First-principles data

aqueous oxidation of the Si-H bond of SiF3-H by H2O2 with F⁻, +3 explicit H2O, [preassociated etchant] = 1 M, stepwise oxidation by PBE0-D3(BJ)/SMD//B3LYP-D4 (remark: this method missed its lab check) => relative Gibbs energy of transition state 4 with respect to the separated reactants, Si-F bond forming and H transfer, at 25 °C 22.2 kJ mol⁻¹, G(INT4, adduct) − G(separated reactants) at 25 °C 12.8 kJ mol⁻¹, Gibbs energy of the fifth transition state relative to the separated reactants (H-O forms, Si-H breaks and O-O breaks, 25 °C) 34.4 kJ/mol, ΔG_PC relative to isolated reactants (T = 25 °C) -476.5 kJ mol⁻¹